First-principles data

Calculations on an unsupported ultrathin film of rutile-phase TiO2 (P42/mnm) consisting of 5 cation planes parallel to (100) (without adsorbed species) with one-shot HSE06 on r2SCAN+rVV10 orbitals and geometries (remark: not checked against measurements; these methods wrongly put other TiO2 phases below rutile) yield an energy relative to the bulk rutile (P42/mnm) phase of 266.7 meV per cation.